First-principles data

| formula | symmetry | system | functional | remark | IE (semilocal DFT) [eV] | electron affinity (semilocal DFT) [eV] |
|---|---|---|---|---|---|---|
| Be2 Mg1 N2(01-11) slab | P-3m1, No. 164 | - | r²SCAN+rVV10 | - | 4.09 | -0.67 |
| Li1 Mo1 O6 V1(001) slab | P21/m, No. 11 | - | r²SCAN+rVV10 | - | 7.33 | 4.34 |
| Ga2AlP3HCl | C2/m | (001) surface | r²SCAN+rVV10 | - | 7.25 | 5.43 |
| PbTiO4 | Pca21 | (100) surface | r²SCAN+rVV10 | - | 7.66 | 6.03 |
| CaGdGaHfO6 | Pc | (010) surface, against: GaN | r2SCAN meta-GGA | - | 6.91 | 2.09 |
| Ba2 Be1 O4 Sr1(211) slab | C2/c, No. 15 | atoms: as cut | r²SCAN+rVV10 | - | 2.08 | -1.21 |
| F6 Li1 Nb1(0001) slab | R-3, No. 148 | - | r²SCAN+rVV10 | - | 11.00 | 4.94 |
| I9 K1 Rb2 Rh2(10-10) slab | P-3m1, No. 164 | against: TiO2 | r²SCAN+rVV10 | about 0.5 eV more on a face of like energy; the crystal distorts in a learned potential | 5.38 | 4.38 |
| Al6 Fr1 Li2 Sb3 Te6(001) slab | P-4m2, No. 115 | - | r²SCAN+rVV10 | - | 1.74 | 0.31 |
| B2 O4 Sr1(010) slab | P21/c, No. 14 | - | r²SCAN+rVV10 | - | 6.43 | -0.59 |
| Al2 Se1 Te2(10-1) slab | Cc, No. 9 | atoms: as cut | r²SCAN+rVV10 | - | 5.79 | 3.34 |
| GeNb2Mo2S8 | Cmce | (001) surface, against: TiO2 | r²SCAN+rVV10 | - | 4.82 | 4.12 |
| Cl1 H2 In2 N1 S2(001) slab | Pmmn, No. 59 | - | r²SCAN+rVV10 | - | 6.66 | 4.90 |
| ZnMnF6 | R-3 | (01-12) surface | r²SCAN+rVV10 | - | 9.76 | 6.74 |
| Ac2 Cl2 Si1(0001) slab | P-3m1, No. 164 | - | r²SCAN+rVV10 | - | 4.35 | 3.56 |
| Cl6 Na2 V1(0001) slab | R-3, No. 148 | - | r²SCAN+rVV10 | - | 7.16 | 6.61 |
| Al2 Mg1 Te4(102) slab | I-4, No. 82 | atoms: as cut | r²SCAN+rVV10 | - | 5.47 | 2.90 |
| ordered Hg0.75Zn0.25F(111) slab | P21/c, No. 14 | - | r²SCAN+rVV10 | - | 6.48 | 4.52 |
| B6 O18 Pb1 Sr6 Zr1(02-21) slab | R-3, No. 148 | - | r²SCAN+rVV10 | about 1.7 eV less on a face of like energy | 5.29 | 1.10 |
| GeSi2O6 | C2/c | (11-1) surface, against: GaAs | r²SCAN+rVV10 | - | 8.63 | 3.37 |
| Cu1 Li1 Rb2 S1 Se1(111) slab | Pmm2, No. 25 | - | r²SCAN+rVV10 | a learned potential puts a cut that couldn't be used 0.09 J/m² lower | 3.10 | 1.78 |
| Zn2SiO4-II(110) slab | - | atoms: as cut | r2SCAN meta-GGA | - | 8.51 | 5.11 |
| Bi2 Li2 Rb1 S3 Sb1 Se3(001) slab | C2/m, No. 12 | - | r²SCAN+rVV10 | - | 2.10 | 0.67 |
| ordered Mg0.8Cd0.2Te(210) slab | I-4, No. 82 | against: water | r²SCAN+rVV10 | - | 6.05 | 3.38 |